Simulation summary

r2SCAN run on TiHfO4 [I41/a] finished: calculated direct gap Eg,dir = 3.836 eV
PBEsol run on Ba2SrS3 [P-3m1] finished: static relative permittivity = 13.6
PBEsol run on BiFrN2 [Fd-3m, cubic] finished: minimum optical phonon frequency ω_min at the Γ point (imaginary modes negative) = -234.4 cm^-1
LDA+SOC run on H4PtSr2 [I4/mmm, tetragonal] finished: minimum optical phonon frequency ω_min at the Γ point (imaginary modes negative) = 90.71 cm^-1
SOGGA11 run on CuRh2W [Pmmm, orthorhombic] finished: near-Fermi-level density of states (DOS, window half-width ≈ 0.2 eV) = 0.535 states/eV per atom, mean magnitude of the group velocity on the Fermi surface = 5.861 10⁵ m/s, free-carrier plasma energy averaged over all directions = 6.109 eV, ⟨ρλ⟩ (orientational average) = 8.354 10⁻¹⁶ Ω m²
HSE06 run on InNi6V [P4/mmm, tetragonal] (remark: doubtful: it includes the strain energy of another functional's geometry) finished: formation energy from the elements = -0.11 eV per atom
PBEsol run on Li2GeF6 [P-31m] finished: minimum optical phonon frequency ω_min at the Γ point (imaginary modes negative) = 160.4 cm^-1, lattice thermal conductivity in the c direction at 300 K = 3.723 W/m·K
LDA run on AgMo3 [Cmmm, orthorhombic] (remark: without LO-TO splitting) finished: ω_max(Γ) = 256 cm^-1
PBEsol+D3(BJ) run on GaGe2Sb [I-42d, tetragonal], at 6 GPa (remark: doubtful: the gap is so narrow that the bands may be crossed or inverted) finished: calculated direct gap Eg,dir = 0.194 eV
optB88-vdW run on Ir2O8TaV [Immm, orthorhombic], +1% biaxial strain in the (001) plane finished: magnetic moment per atom = 0.08 μB per atom
PET-MAD-S 1.6 (machine-learned potential) run on AgCaF4 [I4/mcm, tetragonal] (remark: without LO-TO splitting) finished: ω_max(Γ) = 444 cm^-1
r2SCAN run on Co4MoZr [F-43m, cubic] (remark: doubtful: a missing or small moment may come from starting with too little spin, or none) finished: formation energy from the elements = 0.09 eV per atom
HSE06 run on AsBaSbSrZn [Pm, monoclinic] finished: formation energy from the elements = -1.01 eV per atom
r2SCAN run on MoSi6Ta2 [C222, orthorhombic] finished: near-Fermi-level density of states (DOS, window half-width ≈ 0.2 eV) = 0.278 states/eV per atom, G_Hill = 158.0 GPa, E_Hill = 376.2 GPa, Poisson's ratio (Voigt–Reuss–Hill average) = 0.190, aggregate compressional wave velocity VP = 7.093 km/s, vt (polycrystal) = 4.387 km/s
HSE06 run on AlAsGa2P2 [P-3m1, trigonal], at 1.5 GPa (remark: without LO-TO splitting) finished: ω_max(Γ) = 302 cm^-1
PBEsol run on NbSc2Se8Ta [C2, monoclinic] finished: mean atomic volume = 22.2 Å^3/atom
PBEsol run on P2Sc3Se2 [C2/m, monoclinic] (remark: without LO-TO splitting) finished: ω_max(Γ) = 322 cm^-1
r2SCAN run on ScNi4Au [F-43m] finished: minimum optical phonon frequency ω_min at the Γ point (imaginary modes negative) = 117.6 cm^-1
LDA run on ordered Mg0.75Cd0.25O [Pmmm, orthorhombic] finished: mean clamped-ion dielectric constant = 3.872, n∞ (orientational average) = 1.968
PBEsol run on Pd2InSn [P4/mmm] finished: incompressibility = 129 GPa
r2SCAN run on Al3AsBP3 [Pmm2, orthorhombic], +1% biaxial strain in the (001) plane, other dimensions held finished: mean NN distance = 2.222 Å, minimum distance from B to its nearest neighbors = 2.025 Å, largest B–ligand distance in the first coordination shell = 2.171 Å
PET-OMAD-S (machine-learned potential) run on Al3LaNi2 [P6/mmm, hexagonal] finished: single-crystal elastic constant C44 = 62.50 GPa, Poisson's ratio (Voigt–Reuss–Hill average) = 0.264, aggregate compressional wave velocity VP = 5.532 km/s, vt (polycrystal) = 3.131 km/s, θD^el = 407.0 K
rVV10 run on Ca2Ge4AsP3 [Pm], +6.75% shear strain between [010] and [001] finished: near-Fermi-level density of states (DOS, window half-width ≈ 0.2 eV) = 0.070 states/eV per atom, strain energy per atom = 15.16 meV/atom, shear stress τ = 3.179 GPa
rev-vdW-DF2 run on Rb4Li2BiSb [Amm2], +3% uniaxial strain along [001] finished: mean atomic volume = 41.7 Å^3/atom